First-principles data

- EuSr₃Cl₈ (space group I4/mmm), at 300 kelvin: r2SCAN+rVV10 grain-interior phonon thermal conductivity parallel to a at 100 nm grain size 2.0 W m⁻¹ K⁻¹, lattice thermal conductivity along the b axis within a single 100 nm grain 2.0 W m⁻¹ K⁻¹, intragrain lattice thermal conductivity along c for a grain size of 100 nm 1.9 W m⁻¹ K⁻¹
- Fe₂Ba₂OS₂F₂ (space group I4/mmm), at 300 kelvin: r2SCAN grain-interior phonon thermal conductivity parallel to a at 100 nm grain size 2.9 W m⁻¹ K⁻¹, lattice thermal conductivity along the b axis within a single 100 nm grain 2.9 W m⁻¹ K⁻¹, intragrain lattice thermal conductivity along c for a grain size of 100 nm 1.2 W m⁻¹ K⁻¹
- CrInCu₂O₄ (space group P3̄m1), at 300 kelvin: r2SCAN+U grain-interior phonon thermal conductivity parallel to a at 100 nm grain size 13 W m⁻¹ K⁻¹, lattice thermal conductivity along the b axis within a single 100 nm grain 13 W m⁻¹ K⁻¹, intragrain lattice thermal conductivity along c for a grain size of 100 nm 15 W m⁻¹ K⁻¹
- Ni₂MgAsO₆ (space group P1), at 600 kelvin: r2SCAN+U grain-interior phonon thermal conductivity parallel to a at 100 nm grain size 5.3 W m⁻¹ K⁻¹, lattice thermal conductivity along the b axis within a single 100 nm grain 5.5 W m⁻¹ K⁻¹, intragrain lattice thermal conductivity along c for a grain size of 100 nm 4.9 W m⁻¹ K⁻¹